First-principles data

According to rev-vdW-DF2, D023 zirconium trialuminide has an energy of a Pm3̄m polymorph relative to this structure of 0.027 eV per atom.